First-principles data

- ScGa₂AlO₆ (R3, No. 146), ε_biax = -2.25% in the (0001) plane: LDA E_strain 15.14 meV/atom, mean biaxial stress (tension positive) -11.46 GPa